First-principles data

## hydroxylated monoclinic HfO$_{2}$($\bar{1}$11) surface (2.3 terminal OH/nm², 2.3 bridging OH/nm²), surface Hf atom (bonded to 6 O, and to I of the adsorbate; 1.5 Å below the adsorbate-free surface's top heavy atom) beside the adsorbed product of the step O-HfI3* + H2O → O-HfI2(OH)* + HI (earlier: HfI4 binds at O-H and loses I as HI), coverage = 0.76/nm2
r2SCAN+rVV10 results
remark: the product may have lower forms
min. Hf-O bond distance: 2.05 Å
length of the longest hafnium–oxygen bond: 2.37 Å
substrate–adsorbate bond distance d(Hf–I): 3.11 Å